Computed values

MACE-MPA-0 (machine-learned potential) predicts that NaLiGe2Cl6 (space group No. 146) (remark: without LO-TO splitting) has a top optical phonon of 296 cm⁻¹.

SevenNet-0+D3(BJ) (machine-learned potential) gives Y4HfSi3O14 (space group R-3m) a bulk modulus of 219 GPa.

LMBJ predicts that K2PdH3Cl (space group No. 38) has a computed smallest direct gap of 3.433 eV.

PET-MAD-S 1.6 (machine-learned potential) predicts that Nb2Au4Cd3 (space group No. 164) has an elastic constant C44 of 26.59 GPa, a Poisson's ratio (Hill average) of 0.387, a longitudinal speed of sound in a polycrystal of 3.523 km/s, a transverse speed of sound in a polycrystal of 1.513 km/s and an elastic Debye temperature of 192.7 K.

PBEsol gives Mg2Zn4Se5Te (space group No. 8) (-1% biaxial strain in the (100) plane) a volume of 24.2 Å³ per atom.

PBEsol gives PtIrGeSi (space group No. 6) (-1.5% biaxial strain in the (010) plane) a volume of 14.9 Å³ per atom.

SevenNet-0 (machine-learned potential) gives CoAgCu5 (space group R3m) an energy of formation of 0.13 eV per atom.

r2SCAN predicts that Sc4TiCd5 (space group No. 123) (+1% biaxial strain in the (110) plane) has a computed band gap of 0.00 eV.

r2SCAN gives Ba2PdCu3Ga4 (space group No. 115) a volume of 21.1 Å³ per atom.

PBEsol predicts that NiPdIn2 (space group No. 47) (Pmmm order) has a density of states within about 0.4 eV of the Fermi level of 0.424 states/eV per atom.

PBEsol gives common salt (space group No. 160) (on the lattice of AgCl) an elastic constant C11 of 31.72 GPa, an elastic constant C12 of 35.65 GPa, an elastic constant C13 of 34.41 GPa, an elastic constant C33 of 27.07 GPa and an elastic constant C44 of -0.78 GPa.

r2SCAN gives zinc-blende BeS (space group F-43m) (-1% biaxial strain in the (001) plane) a hole mass (harmonic mean over directions) of 0.482 m_e, an energy relative to the unstrained cell of 1.710 meV/atom and a mean in-plane stress, positive in tension of -1.837 GPa.

PBEsol predicts that GaBP2 (space group No. 156) has a volume of 15.6 Å³ per atom.

PBEsol gives PdNi2Al (space group No. 123) a lattice constant a of 3.614 Å, a lattice constant c of 3.697 Å, a density of 8.622 g/cm³ and a mean distance to the nearest neighbour of 2.556 Å.

PBEsol gives GdCr2Ge2 (space group No. 139) a longitudinal speed of sound in a polycrystal of 4.403 km/s, a transverse speed of sound in a polycrystal of 2.117 km/s and an elastic Debye temperature of 276.1 K.

r2SCAN gives BeCdHgS3 (space group No. 8) a computed band gap of 1.49 eV.

PBEsol gives CdHgSe2 (space group No. 227) an energy of formation of -0.28 eV per atom.

r2SCAN gives Hf2Zr2CN3 (space group No. 156) a lattice constant a of 3.184 Å, a lattice constant c of 10.98 Å, a density of 10.23 g/cm³, a mean distance to the nearest neighbour of 2.271 Å, a shortest distance from Zr to its first shell of neighbours of 2.275 Å and a longest distance from Zr to its first shell of neighbours of 2.348 Å.

MACE-MPA-0 (machine-learned potential) predicts that ScMgAg2Au3 (space group C2) has a volume of 19.1 Å³ per atom.

HSE06 predicts that TaMoTe4 (space group Amm2) (remark: doubtful: it includes the strain energy of another functional's geometry) has an energy of formation of -0.37 eV per atom.

PET-MAD-S 1.6 (machine-learned potential) predicts that Ca4CdSn2 (space group No. 166) (at 4 GPa) has a volume of 28.4 Å³ per atom.

PET-OMat-S (machine-learned potential) gives MnNi6Mg (space group No. 187) a shear modulus (Hill average) of 68.33 GPa, a Young's modulus (Hill average) of 177.4 GPa, an elastic constant C11 of 243.2 GPa, an elastic constant C12 of 112.4 GPa, an elastic constant C13 of 78.86 GPa and an elastic constant C33 of 291.6 GPa.

SevenNet-l3i5 (machine-learned potential) gives RbTmSe2 (space group No. 166) an energy of formation of -1.73 eV per atom.

HSE06 gives Sc2Au4Cd3 (space group P-3m1) a volume of 19.3 Å³ per atom.